Computed values

r²SCAN gives CdTl₂SiSe₄ in I-42m, No. 121 an electron effective mass of 0.40 m_0.